We ran optB88-vdW on neutral antisite Al on the As sublattice (next to 1 Al and 3 Ga) in AlGaNAs (No. 8) (supercell of 36 atoms) and found that its average DOS within approximately ±0.4 eV of the Fermi level is 0.151 states/eV per atom.

We ran r2SCAN meta-GGA on Zr replacing Ti (14-fold site) in Sn₇Ti₁₀ (No. 162) (substituted fraction x = 1/20) and found that its average DOS within approximately ±0.4 eV of the Fermi level is 0.818 states/eV per atom.

We ran r2SCAN+SOC on a neutral Ga-on-As antisite (next to 4 Al and 2 Ga) in GaAl6P3As4 (P-1) (28-atom cell) and found that its average DOS within approximately ±0.4 eV of the Fermi level is 0.270 states/eV per atom.

When O replacing C (site 1 of 3) in HfTiCN (No. 99) (substituted fraction x = 1/12) is calculated with HSE06 hybrid DFT, the average DOS within approximately ±0.4 eV of the Fermi level is 0.231 states/eV per atom.